Simulation summary

| Formula | Symmetry | experimental value | Theory | Result |
|---|---|---|---|---|
| Sr2MgGeTe | P63/mmc | - | r²SCAN+rVV10 | density 4.29 g/cm3; signed distance to the hull of all other phases (positive above) 59 meV atom⁻¹; cohesive energy (E_coh) 3.60 eV atom⁻¹ |
| rhombohedral ScHf6Pt7Ge7 | #146 | - | r²SCAN | density 12.08 g/cm3; signed distance to the hull of all other phases (positive above) 236 meV atom⁻¹; cohesive energy (E_coh) 6.04 eV atom⁻¹; DOS at EF 0.35 per eV per atom |
| tetragonal Zn2AlPN4 | #82 | - | r²SCAN | density 4.90 g/cm3; signed distance to the hull of all other phases (positive above) -34 meV atom⁻¹; cohesive energy (E_coh) 4.49 eV atom⁻¹ |
| hexagonal SrCuAs | #194 | - | r²SCAN | density 5.61 g/cm3; signed distance to the hull of all other phases (positive above) -83 meV atom⁻¹; cohesive energy (E_coh) 3.80 eV atom⁻¹ |
| CsSrI3 | Cmcm | CsSrI3 (Cmcm): density = 4.25 g/cm³ (single crystal, Eu-doped) | r²SCAN | density 4.11 g/cm3; signed distance to the hull of all other phases (positive above) -11 meV atom⁻¹; cohesive energy (E_coh) 3.16 eV atom⁻¹ |
| tetragonal ordered Mg0.8Cd0.2Te | #82 | - | r²SCAN+rVV10 | density 4.19 g/cm3; signed distance to the hull of all other phases (positive above) 2 meV atom⁻¹; cohesive energy (E_coh) 3.04 eV atom⁻¹ |
| tetragonal ZnCN2 | #122 | - | r²SCAN+rVV10 | density 3.42 g/cm3; signed distance to the hull of all other phases (positive above) -121 meV atom⁻¹; cohesive energy (E_coh) 4.91 eV atom⁻¹ |
| monoclinic Ta7Ni18Pd3 | #11 | - | r²SCAN | density 12.52 g/cm3; signed distance to the hull of all other phases (positive above) 42 meV atom⁻¹; cohesive energy (E_coh) 5.74 eV atom⁻¹; DOS at EF 0.59 per eV per atom |
| cubic Y8Pd24B | #221 | - | r²SCAN | density 9.80 g/cm3; cohesive energy (E_coh) 5.08 eV atom⁻¹; DOS at EF 0.179 per eV per atom |
| monoclinic ScZr3C3 | #10 | - | r²SCAN+rVV10 | density 5.64 g/cm3; signed distance to the hull of all other phases (positive above) 47 meV atom⁻¹; cohesive energy (E_coh) 7.33 eV atom⁻¹; DOS at EF 0.29 per eV per atom |
| monoclinic Cs15AgCa16I16Br32 | #8 | - | r²SCAN0 | density 3.87 g/cm3; signed distance to the hull of all other phases (positive above) 18 meV atom⁻¹ |
| cubic Ca24Sn3PoO32 | #221 | - | r²SCAN | density 3.88 g/cm3; signed distance to the hull of all other phases (positive above) 18 meV atom⁻¹; cohesive energy (E_coh) 5.48 eV atom⁻¹ |
| Ag5Cd3Al4 | P-6m2 | - | GGA-PBEsol | density 7.92 g/cm3; signed distance to the hull of all other phases (positive above) 26 meV atom⁻¹; DOS at EF 0.26 per eV per atom |
| tetragonal W9FeAl | #129 | - | r²SCAN | density 17.04 g/cm3; signed distance to the hull of all other phases (positive above) 44 meV atom⁻¹; cohesive energy (E_coh) 7.27 eV atom⁻¹; DOS at EF 0.33 per eV per atom |
| orthorhombic Ni10In6PbGe10 | #38 | - | GGA-PBEsol | density 8.01 g/cm3; DOS at EF 0.34 per eV per atom |
| Cu2Ta4O11 | C2/c | - | r²SCAN | density 8.18 g/cm3; signed distance to the hull of all other phases (positive above) 34 meV atom⁻¹; cohesive energy (E_coh) 6.77 eV atom⁻¹ |